Compound, Space group, System, Functional, Result
ScSiTe3, R-3, "temperature: 600, bands: hse06, carriers: electrons, doping: 19", "AMSET without the carriers' screening of phonons (r²SCAN's bands fitted to HSE06's, with spin-orbit coupling)", "electron mobility at 600 K (AMSET) 25 cm²/Vs; μe (AMSET, 600 K, second-best axis) 38 cm²/Vs; fraction of electron scattering due to polar phonons in the pure crystal at 600 K 97 %; polar optical phonon scattering rate of electrons in the pure crystal at 600 K 92.3 per ps; electron drift mobility μ computed using AMSET at a carrier density of 10¹⁹ cm⁻³ and 600 K 20 cm²/Vs; electrical conductivity at an electron concentration of 10¹⁹ cm⁻³ and 600 K (AMSET) 31 S/cm"
InAuTi, F-43m, "temperature: 600, bands: hse06, carriers: electrons, doping: 19", "AMSET without the carriers' screening of phonons (r²SCAN's bands fitted to HSE06's, with spin-orbit coupling)", "electron mobility at 600 K (AMSET) 94 cm²/Vs; μe (AMSET, 600 K, second-best axis) 94 cm²/Vs; fraction of electron scattering due to polar phonons in the pure crystal at 600 K 94 %; polar optical phonon scattering rate of electrons in the pure crystal at 600 K 22.8 per ps; electron drift mobility μ computed using AMSET at a carrier density of 10¹⁹ cm⁻³ and 600 K 75 cm²/Vs; electrical conductivity at an electron concentration of 10¹⁹ cm⁻³ and 600 K (AMSET) 121 S/cm"
Sr3LaBi3, P213, "temperature: 600, bands: hse06, carriers: electrons, doping: 19", "AMSET without the carriers' screening of phonons (r²SCAN's bands fitted to HSE06's, with spin-orbit coupling)", "electron mobility at 600 K (AMSET) 3 cm²/Vs; μe (AMSET, 600 K, second-best axis) 3 cm²/Vs; fraction of electron scattering due to polar phonons in the pure crystal at 600 K 95 %; polar optical phonon scattering rate of electrons in the pure crystal at 600 K 216.3 per ps; electron drift mobility μ computed using AMSET at a carrier density of 10¹⁹ cm⁻³ and 600 K 3 cm²/Vs; electrical conductivity at an electron concentration of 10¹⁹ cm⁻³ and 600 K (AMSET) 5 S/cm"
Pb4CaSe5, I4/m, "temperature: 600, bands: hse06, carriers: electrons, doping: 19", "AMSET without the carriers' screening of phonons (r²SCAN's bands fitted to HSE06's, with spin-orbit coupling)", "electron mobility at 600 K (AMSET) 49 cm²/Vs; μe (AMSET, 600 K, second-best axis) 34 cm²/Vs; fraction of electron scattering due to polar phonons in the pure crystal at 600 K 97 %; polar optical phonon scattering rate of electrons in the pure crystal at 600 K 149.2 per ps; electron drift mobility μ computed using AMSET at a carrier density of 10¹⁹ cm⁻³ and 600 K 47 cm²/Vs; electrical conductivity at an electron concentration of 10¹⁹ cm⁻³ and 600 K (AMSET) 76 S/cm"
LiTlPbO4, Imma, -, "AMSET without the carriers' screening of phonons (r²SCAN's bands fitted to HSE06's, with spin-orbit coupling)", "electron mobility at 600 K (AMSET) 25 cm²/Vs; peak n-type thermoelectric power factor S²σ at 600 K from AMSET 2.2 μW/(cm K²); Seebeck coefficient calculated with AMSET at 600 K and an electron concentration of 10¹⁹ cm⁻³ -226 uV/K; maximum n-type thermoelectric figure of merit at 600 K for an assumed κL 0.12; μe (AMSET, 600 K, second-best axis) 26 cm²/Vs; polar optical phonon scattering rate of electrons in the pure crystal at 600 K 196.0 per ps"
Cd2YBaLi2NaSb4, P2_1/m, "temperature: 600, bands: hse06, carriers: electrons, doping: 19", "AMSET without the carriers' screening of phonons (r²SCAN's bands fitted to HSE06's, with spin-orbit coupling)", "electron mobility at 600 K (AMSET) 28 cm²/Vs; μe (AMSET, 600 K, second-best axis) 28 cm²/Vs; fraction of electron scattering due to polar phonons in the pure crystal at 600 K 97 %; polar optical phonon scattering rate of electrons in the pure crystal at 600 K 125.0 per ps; electron drift mobility μ computed using AMSET at a carrier density of 10¹⁹ cm⁻³ and 600 K 26 cm²/Vs; electrical conductivity at an electron concentration of 10¹⁹ cm⁻³ and 600 K (AMSET) 42 S/cm"
RaPo, Fm-3m, "temperature: 600, bands: hse06, carriers: electrons, doping: 19", "AMSET without the carriers' screening of phonons (r²SCAN's bands fitted to HSE06's, with spin-orbit coupling)", "electron mobility at 600 K (AMSET) 29 cm²/Vs; μe (AMSET, 600 K, second-best axis) 29 cm²/Vs; fraction of electron scattering due to polar phonons in the pure crystal at 600 K 99 %; polar optical phonon scattering rate of electrons in the pure crystal at 600 K 228.2 per ps; electron drift mobility μ computed using AMSET at a carrier density of 10¹⁹ cm⁻³ and 600 K 25 cm²/Vs; electrical conductivity at an electron concentration of 10¹⁹ cm⁻³ and 600 K (AMSET) 41 S/cm"
α-SnSe, -, "temperature: 600, bands: hse06, carriers: electrons, doping: 19", "AMSET without the carriers' screening of phonons (r²SCAN's bands fitted to HSE06's, with spin-orbit coupling)", "electron mobility at 600 K (AMSET) 182 cm²/Vs; μe (AMSET, 600 K, second-best axis) 181 cm²/Vs; fraction of electron scattering due to polar phonons in the pure crystal at 600 K 97 %; polar optical phonon scattering rate of electrons in the pure crystal at 600 K 55.9 per ps; electron drift mobility μ computed using AMSET at a carrier density of 10¹⁹ cm⁻³ and 600 K 159 cm²/Vs; electrical conductivity at an electron concentration of 10¹⁹ cm⁻³ and 600 K (AMSET) 255 S/cm"
SnGeTe2, P6_3mc, -, "AMSET without the carriers' screening of phonons (r²SCAN's bands fitted to HSE06's, with spin-orbit coupling)", "electron mobility at 600 K (AMSET) 80 cm²/Vs; peak n-type thermoelectric power factor S²σ at 600 K from AMSET 44.7 μW/(cm K²); Seebeck coefficient calculated with AMSET at 600 K and an electron concentration of 10¹⁹ cm⁻³ -374 uV/K; maximum n-type thermoelectric figure of merit at 600 K for an assumed κL 1.45; μe (AMSET, 600 K, second-best axis) 102 cm²/Vs; polar optical phonon scattering rate of electrons in the pure crystal at 600 K 45.0 per ps"
Ba2AuP, Fm-3m, "temperature: 600, bands: hse06, carriers: electrons, doping: 19", "AMSET without the carriers' screening of phonons (r²SCAN's bands fitted to HSE06's, with spin-orbit coupling)", "electron mobility at 600 K (AMSET) 114 cm²/Vs; μe (AMSET, 600 K, second-best axis) 114 cm²/Vs; fraction of electron scattering due to polar phonons in the pure crystal at 600 K 96 %; polar optical phonon scattering rate of electrons in the pure crystal at 600 K 77.6 per ps; electron drift mobility μ computed using AMSET at a carrier density of 10¹⁹ cm⁻³ and 600 K 106 cm²/Vs; electrical conductivity at an electron concentration of 10¹⁹ cm⁻³ and 600 K (AMSET) 170 S/cm"
CdBiI2, P-3m1, "temperature: 600, bands: hse06, carriers: electrons, doping: 19", "AMSET without the carriers' screening of phonons (r²SCAN's bands fitted to HSE06's, with spin-orbit coupling)", "electron mobility at 600 K (AMSET) 20 cm²/Vs; μe (AMSET, 600 K, second-best axis) 27 cm²/Vs; fraction of electron scattering due to polar phonons in the pure crystal at 600 K 93 %; polar optical phonon scattering rate of electrons in the pure crystal at 600 K 153.2 per ps; electron drift mobility μ computed using AMSET at a carrier density of 10¹⁹ cm⁻³ and 600 K 19 cm²/Vs; electrical conductivity at an electron concentration of 10¹⁹ cm⁻³ and 600 K (AMSET) 115 S/cm"
Cu3TaPo4, P-43m, "temperature: 600, bands: hse06, carriers: electrons, doping: 19", "AMSET without the carriers' screening of phonons (r²SCAN's bands fitted to HSE06's, with spin-orbit coupling)", "electron mobility at 600 K (AMSET) 34 cm²/Vs; μe (AMSET, 600 K, second-best axis) 34 cm²/Vs; fraction of electron scattering due to polar phonons in the pure crystal at 600 K 79 %; polar optical phonon scattering rate of electrons in the pure crystal at 600 K 34.2 per ps; electron drift mobility μ computed using AMSET at a carrier density of 10¹⁹ cm⁻³ and 600 K 25 cm²/Vs; electrical conductivity at an electron concentration of 10¹⁹ cm⁻³ and 600 K (AMSET) 40 S/cm"
AgCdInS3, Cm, -, "AMSET without the carriers' screening of phonons (r²SCAN's bands fitted to HSE06's, with spin-orbit coupling)", "electron mobility at 600 K (AMSET) 101 cm²/Vs; peak n-type thermoelectric power factor S²σ at 600 K from AMSET 4.1 μW/(cm K²); Seebeck coefficient calculated with AMSET at 600 K and an electron concentration of 10¹⁹ cm⁻³ -177 uV/K; maximum n-type thermoelectric figure of merit at 600 K for an assumed κL 0.20; μe (AMSET, 600 K, second-best axis) 100 cm²/Vs; polar optical phonon scattering rate of electrons in the pure crystal at 600 K 85.9 per ps"
Sn2CuIrHf2, I-42d, "temperature: 600, bands: hse06, carriers: electrons, doping: 19", "AMSET without the carriers' screening of phonons (r²SCAN's bands fitted to HSE06's, with spin-orbit coupling)", "electron mobility at 600 K (AMSET) 147 cm²/Vs; μe (AMSET, 600 K, second-best axis) 180 cm²/Vs; fraction of electron scattering due to polar phonons in the pure crystal at 600 K 99 %; polar optical phonon scattering rate of electrons in the pure crystal at 600 K 28.3 per ps; electron drift mobility μ computed using AMSET at a carrier density of 10¹⁹ cm⁻³ and 600 K 121 cm²/Vs; electrical conductivity at an electron concentration of 10¹⁹ cm⁻³ and 600 K (AMSET) 243 S/cm"
As2Te2Se, P2_1, "temperature: 600, bands: hse06, carriers: electrons, doping: 19", "AMSET without the carriers' screening of phonons (r²SCAN's bands fitted to HSE06's, with spin-orbit coupling)", "electron mobility at 600 K (AMSET) 46 cm²/Vs; μe (AMSET, 600 K, second-best axis) 46 cm²/Vs; fraction of electron scattering due to polar phonons in the pure crystal at 600 K 92 %; polar optical phonon scattering rate of electrons in the pure crystal at 600 K 64.1 per ps; electron drift mobility μ computed using AMSET at a carrier density of 10¹⁹ cm⁻³ and 600 K 39 cm²/Vs; electrical conductivity at an electron concentration of 10¹⁹ cm⁻³ and 600 K (AMSET) 63 S/cm"
Cu2PbO2, C2/c, "temperature: 600, bands: hse06, carriers: electrons, doping: 19", "AMSET without the carriers' screening of phonons (r²SCAN's bands fitted to HSE06's, with spin-orbit coupling)", "electron mobility at 600 K (AMSET) 20 cm²/Vs; μe (AMSET, 600 K, second-best axis) 19 cm²/Vs; fraction of electron scattering due to polar phonons in the pure crystal at 600 K 99 %; polar optical phonon scattering rate of electrons in the pure crystal at 600 K 198.6 per ps; electron drift mobility μ computed using AMSET at a carrier density of 10¹⁹ cm⁻³ and 600 K 18 cm²/Vs; electrical conductivity at an electron concentration of 10¹⁹ cm⁻³ and 600 K (AMSET) 29 S/cm"
SnKSb, P6_3mc, "temperature: 600, carriers: electrons, doping: 19", "AMSET, without screening, in r²SCAN with spin-orbit coupling", electron mobility at 600 K (AMSET) 98 cm²/Vs; Seebeck coefficient calculated with AMSET at 600 K and an electron concentration of 10¹⁹ cm⁻³ -387 uV/K; peak n-type thermoelectric power factor S²σ at 600 K from AMSET 43.8 μW/(cm K²)
AcP, Fm-3m, "temperature: 600, bands: hse06, carriers: electrons, doping: 19", "AMSET without the carriers' screening of phonons (r²SCAN's bands fitted to HSE06's, with spin-orbit coupling)", "electron mobility at 600 K (AMSET) 75 cm²/Vs; μe (AMSET, 600 K, second-best axis) 75 cm²/Vs; fraction of electron scattering due to polar phonons in the pure crystal at 600 K 97 %; polar optical phonon scattering rate of electrons in the pure crystal at 600 K 105.1 per ps; electron drift mobility μ computed using AMSET at a carrier density of 10¹⁹ cm⁻³ and 600 K 70 cm²/Vs; electrical conductivity at an electron concentration of 10¹⁹ cm⁻³ and 600 K (AMSET) 113 S/cm"
cinnabar-type HgSe, P3_221, "temperature: 600, bands: hse06, carriers: electrons, doping: 19", "AMSET without the carriers' screening of phonons (r²SCAN's bands fitted to HSE06's, with spin-orbit coupling)", "electron mobility at 600 K (AMSET) 25 cm²/Vs; μe (AMSET, 600 K, second-best axis) 20 cm²/Vs; fraction of electron scattering due to polar phonons in the pure crystal at 600 K 98 %; polar optical phonon scattering rate of electrons in the pure crystal at 600 K 177.2 per ps; electron drift mobility μ computed using AMSET at a carrier density of 10¹⁹ cm⁻³ and 600 K 25 cm²/Vs; electrical conductivity at an electron concentration of 10¹⁹ cm⁻³ and 600 K (AMSET) 40 S/cm"
InTl3Te4, I-42m, "temperature: 600, bands: hse06, carriers: electrons, doping: 19", "AMSET without the carriers' screening of phonons (r²SCAN's bands fitted to HSE06's, with spin-orbit coupling)", "electron mobility at 600 K (AMSET) 89 cm²/Vs; μe (AMSET, 600 K, second-best axis) 70 cm²/Vs; fraction of electron scattering due to polar phonons in the pure crystal at 600 K 97 %; polar optical phonon scattering rate of electrons in the pure crystal at 600 K 100.1 per ps; electron drift mobility μ computed using AMSET at a carrier density of 10¹⁹ cm⁻³ and 600 K 82 cm²/Vs; electrical conductivity at an electron concentration of 10¹⁹ cm⁻³ and 600 K (AMSET) 134 S/cm"
LaScTe3, Pnma, "temperature: 600, bands: hse06, carriers: electrons, doping: 19", "AMSET without the carriers' screening of phonons (r²SCAN's bands fitted to HSE06's, with spin-orbit coupling)", "electron mobility at 600 K (AMSET) 3 cm²/Vs; μe (AMSET, 600 K, second-best axis) 3 cm²/Vs; fraction of electron scattering due to polar phonons in the pure crystal at 600 K 96 %; polar optical phonon scattering rate of electrons in the pure crystal at 600 K 336.3 per ps; electron drift mobility μ computed using AMSET at a carrier density of 10¹⁹ cm⁻³ and 600 K 3 cm²/Vs; electrical conductivity at an electron concentration of 10¹⁹ cm⁻³ and 600 K (AMSET) 4 S/cm"
GeSiTe3, P-3, "temperature: 600, bands: hse06, carriers: electrons, doping: 19", "AMSET without the carriers' screening of phonons (r²SCAN's bands fitted to HSE06's, with spin-orbit coupling)", "electron mobility at 600 K (AMSET) 170 cm²/Vs; μe (AMSET, 600 K, second-best axis) 181 cm²/Vs; fraction of electron scattering due to polar phonons in the pure crystal at 600 K 86 %; polar optical phonon scattering rate of electrons in the pure crystal at 600 K 22.2 per ps; electron drift mobility μ computed using AMSET at a carrier density of 10¹⁹ cm⁻³ and 600 K 99 cm²/Vs; electrical conductivity at an electron concentration of 10¹⁹ cm⁻³ and 600 K (AMSET) 159 S/cm"
SnSr2, Pnma, "temperature: 600, bands: hse06, carriers: electrons, doping: 19", "AMSET without the carriers' screening of phonons (r²SCAN's bands fitted to HSE06's, with spin-orbit coupling)", "electron mobility at 600 K (AMSET) 61 cm²/Vs; μe (AMSET, 600 K, second-best axis) 31 cm²/Vs; fraction of electron scattering due to polar phonons in the pure crystal at 600 K 97 %; polar optical phonon scattering rate of electrons in the pure crystal at 600 K 94.0 per ps; electron drift mobility μ computed using AMSET at a carrier density of 10¹⁹ cm⁻³ and 600 K 54 cm²/Vs; electrical conductivity at an electron concentration of 10¹⁹ cm⁻³ and 600 K (AMSET) 86 S/cm"
PbSrTl2Si2Te6, P-31c, "temperature: 600, bands: hse06, carriers: electrons, doping: 19", "AMSET without the carriers' screening of phonons (r²SCAN's bands fitted to HSE06's, with spin-orbit coupling)", "electron mobility at 600 K (AMSET) 30 cm²/Vs; μe (AMSET, 600 K, second-best axis) 29 cm²/Vs; fraction of electron scattering due to polar phonons in the pure crystal at 600 K 99 %; polar optical phonon scattering rate of electrons in the pure crystal at 600 K 177.1 per ps; electron drift mobility μ computed using AMSET at a carrier density of 10¹⁹ cm⁻³ and 600 K 28 cm²/Vs; electrical conductivity at an electron concentration of 10¹⁹ cm⁻³ and 600 K (AMSET) 45 S/cm"
Th3As4, I-43d, "temperature: 600, bands: hse06, carriers: electrons, doping: 19", "AMSET without the carriers' screening of phonons (r²SCAN's bands fitted to HSE06's, with spin-orbit coupling)", "electron mobility at 600 K (AMSET) 105 cm²/Vs; μe (AMSET, 600 K, second-best axis) 105 cm²/Vs; fraction of electron scattering due to polar phonons in the pure crystal at 600 K 98 %; polar optical phonon scattering rate of electrons in the pure crystal at 600 K 48.1 per ps; electron drift mobility μ computed using AMSET at a carrier density of 10¹⁹ cm⁻³ and 600 K 96 cm²/Vs; electrical conductivity at an electron concentration of 10¹⁹ cm⁻³ and 600 K (AMSET) 155 S/cm"
NaInSb2, P-421m, "temperature: 600, bands: hse06, carriers: electrons, doping: 19", "AMSET without the carriers' screening of phonons (r²SCAN's bands fitted to HSE06's, with spin-orbit coupling)", "electron mobility at 600 K (AMSET) 127 cm²/Vs; μe (AMSET, 600 K, second-best axis) 102 cm²/Vs; fraction of electron scattering due to polar phonons in the pure crystal at 600 K 95 %; polar optical phonon scattering rate of electrons in the pure crystal at 600 K 40.9 per ps; electron drift mobility μ computed using AMSET at a carrier density of 10¹⁹ cm⁻³ and 600 K 104 cm²/Vs; electrical conductivity at an electron concentration of 10¹⁹ cm⁻³ and 600 K (AMSET) 167 S/cm"
IrSbS3, Pnma, "temperature: 600, bands: hse06, carriers: electrons, doping: 19", "AMSET without the carriers' screening of phonons (r²SCAN's bands fitted to HSE06's, with spin-orbit coupling)", "electron mobility at 600 K (AMSET) 14 cm²/Vs; μe (AMSET, 600 K, second-best axis) 17 cm²/Vs; fraction of electron scattering due to polar phonons in the pure crystal at 600 K 94 %; polar optical phonon scattering rate of electrons in the pure crystal at 600 K 142.4 per ps; electron drift mobility μ computed using AMSET at a carrier density of 10¹⁹ cm⁻³ and 600 K 13 cm²/Vs; electrical conductivity at an electron concentration of 10¹⁹ cm⁻³ and 600 K (AMSET) 21 S/cm"
CaBa3Te2S3, P6_3/m, "temperature: 600, bands: hse06, carriers: electrons, doping: 19", "AMSET without the carriers' screening of phonons (r²SCAN's bands fitted to HSE06's, with spin-orbit coupling)", "electron mobility at 600 K (AMSET) 30 cm²/Vs; μe (AMSET, 600 K, second-best axis) 0.0 cm²/Vs; fraction of electron scattering due to polar phonons in the pure crystal at 600 K 89 %; polar optical phonon scattering rate of electrons in the pure crystal at 600 K 245.1 per ps; electron drift mobility μ computed using AMSET at a carrier density of 10¹⁹ cm⁻³ and 600 K 27 cm²/Vs; electrical conductivity at an electron concentration of 10¹⁹ cm⁻³ and 600 K (AMSET) 43 S/cm"
Si2Te3, C2, "temperature: 600, bands: hse06, carriers: electrons, doping: 19", "AMSET without the carriers' screening of phonons (r²SCAN's bands fitted to HSE06's, with spin-orbit coupling)", "electron mobility at 600 K (AMSET) 44 cm²/Vs; μe (AMSET, 600 K, second-best axis) 37 cm²/Vs; fraction of electron scattering due to polar phonons in the pure crystal at 600 K 90 %; polar optical phonon scattering rate of electrons in the pure crystal at 600 K 58.6 per ps; electron drift mobility μ computed using AMSET at a carrier density of 10¹⁹ cm⁻³ and 600 K 30 cm²/Vs; electrical conductivity at an electron concentration of 10¹⁹ cm⁻³ and 600 K (AMSET) 48 S/cm"
BiAgNa2, Cmcm, "temperature: 600, bands: hse06, carriers: electrons, doping: 19", "AMSET without the carriers' screening of phonons (r²SCAN's bands fitted to HSE06's, with spin-orbit coupling)", "electron mobility at 600 K (AMSET) 109 cm²/Vs; μe (AMSET, 600 K, second-best axis) 90 cm²/Vs; fraction of electron scattering due to polar phonons in the pure crystal at 600 K 96 %; polar optical phonon scattering rate of electrons in the pure crystal at 600 K 62.7 per ps; electron drift mobility μ computed using AMSET at a carrier density of 10¹⁹ cm⁻³ and 600 K 80 cm²/Vs; electrical conductivity at an electron concentration of 10¹⁹ cm⁻³ and 600 K (AMSET) 129 S/cm"
ZnCu2SiSe3S, Cm, -, "AMSET without the carriers' screening of phonons (r²SCAN's bands fitted to HSE06's, with spin-orbit coupling)", "electron mobility at 600 K (AMSET) 169 cm²/Vs; peak n-type thermoelectric power factor S²σ at 600 K from AMSET 6.3 μW/(cm K²); Seebeck coefficient calculated with AMSET at 600 K and an electron concentration of 10¹⁹ cm⁻³ -181 uV/K; maximum n-type thermoelectric figure of merit at 600 K for an assumed κL 0.30; μe (AMSET, 600 K, second-best axis) 170 cm²/Vs; polar optical phonon scattering rate of electrons in the pure crystal at 600 K 49.6 per ps"
MgBa3Te2S3, P2_1, -, "AMSET without the carriers' screening of phonons (r²SCAN's bands fitted to HSE06's, with spin-orbit coupling)", "electron mobility at 600 K (AMSET) 5 cm²/Vs; peak n-type thermoelectric power factor S²σ at 600 K from AMSET 7.4 μW/(cm K²); Seebeck coefficient calculated with AMSET at 600 K and an electron concentration of 10¹⁹ cm⁻³ -449 uV/K; maximum n-type thermoelectric figure of merit at 600 K for an assumed κL 0.33; μe (AMSET, 600 K, second-best axis) 2 cm²/Vs; polar optical phonon scattering rate of electrons in the pure crystal at 600 K 566.4 per ps"